{"formula": "polar orthorhombic (Pca21) ZrO2 with Ge on 6.25% of the cation sites", "case": "stress-free, one quasi-random Zr30Ge2O64 cell, single domain, axis 1 the long one and 3 along the polarization as counted from fluorite", "xc": "HSE06", "remark": "not checked against measurements", "piezo coefficient d33 [pm/V]": -2.1, "piezo coefficient d31 [pm/V]": -8.5, "piezo coefficient d32 [pm/V]": -1.9, "piezo coefficient d15 [pm/V]": -10.8, "piezo coefficient d24 [pm/V]": 11.8, "d33,f (clamped film, along c) [pm/V]": -4.40}
{"formula": "an O vacancy in amorphous InGaZnO4 of low density (5.24 g/cm³)", "case": "168-atom sample no. 6, Fermi level at the conduction band minimum, against ½O2", "xc": "r2SCAN", "remark": "a learned potential made the glass; not checked against measurements; corrected for the glass's own relaxation", "formation energy of the most stable site plus percolation barrier for migration, charge +2 [eV]": 4.28}
{"formula": "single Ge atom adsorbed on a suspended 2H-WS2 monolayer", "xc": "r2SCAN+rVV10", "lowest-energy charge state for a mid-gap Fermi level [e]": 0.00}
{"formula": "SiF4 adsorbed on Si-terminated PtSi(011) (axes b < a < c)", "xc": "optB88-vdW//rev-vdW-DF2", "remark": "the same calculation in rev-vdW-DF2 missed its lab check on binding energies", "Gibbs adsorption energy within the harmonic approximation at 200 °C and 10 Pa [eV]": 0.77, "Gibbs adsorption energy within the harmonic approximation at 300 °C and 10 Pa [eV]": 0.98, "Gibbs adsorption energy within the harmonic approximation at 400 °C and 10 Pa [eV]": 1.19}
{"formula": "an antiparallel bilayer of PtSe2 in AbC AcB stacking", "case": "at -4% biaxial strain, sites lettered from the bottom, anions in capitals", "xc": "optB86b-vdW", "remark": "not checked against measurements", "Ev vs. top-surface vacuum level [eV]": -5.252, "conduction band edge Ec relative to the vacuum level on the upper side [eV]": -4.628}
{"formula": "H-terminated Si(100)-(2×1) (one H per dimer atom)", "case": "Ga atom (in C2H6Ga; bonded to 2 C, and to Si of the surface) of reacted GaMe3 (split into C2H6Ga (on Si) and CH3 (on Si)), surface concentration Γ = 0.85 nm⁻²", "xc": "r2SCAN ΔSCF on r2SCAN+rVV10 geometries", "remark": "not checked against measurements; other products may be lower", "Ga 2p3/2 XPS chemical shift vs. Ga bonded to 3 C in gas-phase TMGa [eV]": -1.18, "initial-state part of the Ga 2p3/2 shift (relative to Ga bonded to 3 C in gaseous GaMe3) [eV]": 0.88, "final-state (screening) part of the Ga 2p3/2 shift (relative to Ga bonded to 3 C in gaseous GaMe3) [eV]": -2.06}
{"formula": "4H-SiC", "sg": "P63mc", "case": "Rh on Si's site, on the hexagonal site of Si, net spin 1 μB at charge 0 and 2 μB at charge -1", "xc": "DD-r2SCAN", "remark": "such values missed their lab check", "emission FWHM at 0 K for electron capture in charge state 0 [eV]": 0.38, "FWHM at 0 K of the luminescence from hole capture by a centre of charge -1 [eV]": 0.37}
{"formula": "the second intermediate in the aqueous cleavage of the Si-O bond of Si(OH)3-OAl(OH)3⁻ (a cluster model of a silicate of Al) by HF with H3O⁺", "case": "3 further explicit waters, etchant at 1 mol/L, its parts already together, associative path; at this point: adduct", "xc": "ωB97M-V/SMD//B3LYP-D4", "Si-O Wiberg bond order (bond to the leaving group)": 0.78, "IAO net charge q(Si) of the central atom [e]": 1.92, "intrinsic atomic orbital (IAO) charge of the departing oxygen [e]": -1.07, "Si–F Wiberg index for the newly created bond": 0.49}